First-principles data

Compound  Symmetry  Case  Theory  Remark  Work function [eV]  expt.
(1 1 0) Ti2TaAl3 surface  Pmmm, no. 47  6.9 Å thick film  GGA-PBEsol  -  4.48  -
TaW  Cmmm  (100) surface, 14.4 Å film  r²SCAN  -  3.98  -
(1 1 1) fcc cadmium metal surface  -  17.7 Å thick film  GGA-PBEsol  -  4.05  Cd (hexagonal close packed, P63/mmc): work function 4.22 eV
(10-10) manganese bismuth surface  P6_3/mmc, no. 194  7.5 Å thick film  GGA-PBEsol  -  4.37  -
MgZn  Pmmn  (100) surface, 6.2 Å film  GGA-PBEsol  -  2.69  -
Lu2Pd2In  -  film with its surfaces parallel to the (100) planes, thickness ≈ 8 Å, indices referred to the ordered cell, Sc substituted for the outermost Lu  r²SCAN  -  3.37  -
(1 1 0) TaNbN2 surface  Cmc2_1, no. 36  8.2 Å thick film  GGA-PBEsol  -  3.09  -
(1 1 1) L12 Fe3Pd surface  -  4.2 Å thick film  GGA-PBEsol  -  4.82  -
CuInO2  P3m1  (11-20) surface, 7.0 Å film  PBE+D3(BJ)  -  4.62  -
(1 1 0) Mn2ZnAl surface  P4/mmm, no. 123  7.7 Å thick film  LDA  -  4.47  -
(11-20) Ni2Al5 surface  R-3m, no. 166  7.0 Å thick film  LDA  -  4.45  -
(0 0 1) PtPb4 surface  Ccce, no. 68  10.0 Å thick film  GGA-PBEsol  -  4.04  -
(0 0 1) rocksalt yttrium bismuthide surface  Fm-3m, no. 225  19.0 Å thick film  RPBE  -  3.88  -
(1 1 0) PtAgCu2 surface  Pmm2, no. 25  8.8 Å thick film  LDA  -  5.29  -
kotulskite (PdTe)  P63/mmc  (11-20) surface, 6.3 Å film  LDA  -  5.03  -
(0 0 1) TaNb2C3 surface  I4/mmm, no. 139  13.4 Å thick film  GGA-PBE  -  3.52  -
Hf2Zr2N3  R3m  (11-20) surface, 8.0 Å film  r2SCAN+rVV10  -  3.52  -
zirconium monosulfide  -  film with its surfaces parallel to the (10-10) planes, roughly 12 angstroms thick  HSE06  doubtful: this k-mesh is coarse for a metal  3.53  -
(1 1 0) niobium mononitride surface  I4_1md, no. 109  4.1 Å thick film  GGA-PBE  -  2.88  NbN (phase not stated): work function 3.92 eV
(0 0 1) B1 indium(III) nitride surface  -  11.6 Å thick film  revPBE+D3(BJ)  -  4.10  -
(0 1 0) MnP-type palladium monogermanide surface  -  7.1 Å thick film  GGA-PBEsol  -  4.52  -
(1 1 0) RuPtAuCu surface  Pmm2, no. 25  9.0 Å thick film  GGA-PBE  -  5.19  -
PdSe  P63/mmc  (11-20) surface, 3.8 Å film  BLYP  -  4.40  -
RuNiSi2  -  film with its surfaces parallel to the (110) planes, around 8 angstroms thick, outermost ruthenium swapped out for vanadium  GGA-PBE  -  4.50  -